First-principles data

crystal & space group & case & theory & remark & result \\
\hline
Nb5Cu & P4/mmm & - & PET-OMat-S (machine-learned potential) & - & G_VRH 30.47 GPa; modulus of elasticity (Hill average) 86.22 GPa; elastic stiffness constant C11 222.6 GPa; elastic stiffness constant C12 152.6 GPa; elastic stiffness constant C13 128.0 GPa; elastic stiffness constant C33 258.4 GPa \\
CdZn3Se3Te & P3m1 & - & PBEsol & without LO-TO splitting & highest phonon wavenumber at q = 0 (without LO–TO splitting) 222 1/cm \\
FeCuB2 & Imm2 & - & r²SCAN & - & formation energy 0.34 eV/atom \\
Zr4AuSnC2 & P-6m2 & - & LDA & - & density of states within about 0.2 eV of the Fermi energy 0.616 states/eV per atom \\
RbMoSeO6 & P312 & - & PBEsol+DMFT & - & largest long-lived d-shell local moment in the paramagnetic state 0.212 Bohr magnetons; largest instantaneous d-shell magnetic moment 1.583 Bohr magnetons; mass enhancement factor 1.236 \\
BaAg3Si & I4mm & - & PBEsol & - & crystal density 7.293 g/cm3; average nearest-neighbor distance ⟨d_NN⟩ 2.696 Å; unit-cell parameter a 4.697 Å; length of lattice vector c 10.09 Å; mean bond length between the Si site and its 5 nearest neighbours 2.528 Å \\
La2InCuSi2 & P-6m2 & keeping the La2AgCuSi2 lattice & PBEsol & doubtful: two programs disagree under PBEsol & Drude ħω_p (c-axis component) 2.453 eV; ρλ along the c-axis 18.34 10⁻¹⁶ Ω m² \\
WPt3 & Pm-3m & - & rev-vdW-DF2 & - & volume 15.4 Å^3/atom \\
BaCrF6 & R-3m & - & MVS & - & total magnetic moment per atom 0.25 μB per atom \\
CsAuPbTe2 & Cmme & - & r2SCAN+D3(BJ) & doubtful: it includes the strain energy of another functional's geometry & formation energy -0.58 eV/atom \\
Ga3AlN2P2 & Amm2 & - & WC & - & formation energy -0.36 eV/atom \\
Mg2SiGeO6 & R3 & - & LDA & - & hole effective mass m_h* harmonically averaged over directions 2.076 mₑ; G_VRH 118.5 GPa; modulus of elasticity (Hill average) 297.9 GPa; highest Γ-point phonon frequency of the simulation cell 751.4 1/cm; ν_H 0.257; speed of sound (longitudinal, polycrystalline) 8.981 km s⁻¹ \\